First-principles data

* Ta₁₆Ca₇PoO₄₈ in Fmm2, orthorhombic: r2SCANh formation energy -3.1 eV atom⁻¹